formula  case  method  remark  result
the gas-phase reaction Si(CH3)3(OC(CH3)(CHC(CH3)(O))) → Si(CH3)3(OC(CH2)(CHC(CH3)(O))) + H  -  a collision-limit estimate on ωB97M(2)//PBE0-D3(BJ) with Lindemann falloff  not checked against measurements  log10 of the upper-bound rate coefficient in s⁻¹ (300 °C, 100 Pa N₂ buffer gas) -17.4
Si–O bond cleavage in Si(OH)₃-OSiH₃ (a cluster model of SiO₂) by OH⁻ in aqueous solution  1 further explicit water, etchant at 1 mol/L, associative path  r2SCAN-D4/SMD//B3LYP-D4  this method missed its lab check; with so few waters the separated reactants lie too high, so the etchant seems too reactive  Gibbs free energy of the reactant complex relative to the separated reactants at 25 °C -36.3 kJ mol⁻¹; relative Gibbs energy of TS1 (Si-O bond forming and H transfer, 25 °C, separated reactants taken as zero) 13.1 kJ mol⁻¹; free energy of the adduct intermediate relative to the isolated reactants at 25 °C -24.4 kJ mol⁻¹; free energy of the second transition state (Si–O bond breaking) relative to the isolated reactants at 25 °C -4.1 kJ mol⁻¹; relative Gibbs energy of the post-reaction complex (25 °C, separated reactants as zero) -43.0 kJ mol⁻¹